[PBEsol] Ru48Ta12C40 in amorphous form, melted and then quenched (remark: some light atoms bonded to each other; a learned potential made the glass): density of states at the Fermi level = 0.56 states/(eV atom)
[PBEsol] cubic Al (aluminium) (Fm-3m, no. 225), randomly placed Nb atoms on Al sites, 2.9 defects per 100 lattice sites: density of states at the Fermi level = 0.41 states/(eV atom)
[RPBE on rescaled r2SCAN geometries] W2N (I41/amd), free-standing 0.39 nm thick (001) film, 6 atomic layers, both faces W-terminated and cut 0.14 Å above the next N layer: density of states at the Fermi level = 0.485 states/(eV atom)
[r2SCAN on PBEsol geometries] WC (P-6m2), randomly placed Mo atoms on W sites, 2.9 per 100 lattice sites, or 6% of the W sites: density of states at the Fermi level = 0.14 states/(eV atom)
[PBEsol on rescaled r2SCAN geometries] trigonal Al3Ni2 (P-3m1, no. 164), free-standing 1.11 nm thick (10-10) film, 10-atomic-layer slab with two Al-terminated surfaces: density of states at the Fermi level = 0.265 states/(eV atom)
[PBEsol] Ni48Al12O40 in amorphous form, melt-quenched, spin-polarised run started ferromagnetic (remark: its elements have begun to separate, so it may depend on the cell's size; a learned potential made the glass): density of states at the Fermi level = 0.75 states/(eV atom)
[PBEsol + non-self-consistent spin-orbit coupling on rescaled r2SCAN geometries] cubic AlOs (Pm-3m, no. 221), free-standing 0.83 nm diameter [100] nanowire, wire stoichiometry Al6Os6, 12 atoms in the 1D unit cell (remark: functionals differ widely on its moments; its moments gain little, and may vanish with more k-points): density of states at the Fermi level = 0.975 states/(eV atom)
[PBEsol on rescaled r2SCAN geometries] orthorhombic TiSi2 (titanium disilicide) (Cmcm, no. 63), free-standing 1.51 nm diameter [001] nanowire, wire stoichiometry Ti15Si30, 45 atoms in the 1D unit cell: density of states at the Fermi level = 0.495 states/(eV atom)
[LDA on PBEsol geometries] cubic Cu (copper) (Fm-3m, no. 225), randomly placed In atoms on Cu sites, 25.0 defects per 100 lattice sites (remark: the lattice partly rebuilt itself on relaxing; a cell changed shape, which a film might not allow): density of states at the Fermi level = 0.31 states/(eV atom)
[RPBE on rescaled r2SCAN geometries] cubic PtAl2 (platinum dialuminide) (Fm-3m, no. 225), free-standing 0.79 nm thick (100) film, 5-atomic-layer slab with two Al-terminated surfaces: density of states at the Fermi level = 0.398 states/(eV atom)
[PBEsol + non-self-consistent spin-orbit coupling on rescaled r2SCAN geometries] cubic TaC (tantalum monocarbide) (Fm-3m, no. 225), free-standing 1.16 nm thick (111) film, 9-atomic-layer slab with two Ta-terminated surfaces: density of states at the Fermi level = 0.405 states/(eV atom)
[LDA on PBEsol geometries] cubic HfN (hafnium mononitride) (Fm-3m, no. 225), randomly placed W atoms on Hf sites, 24% of Hf sites, equivalent to 12.0 per 100 total lattice sites: density of states at the Fermi level = 0.26 states/(eV atom)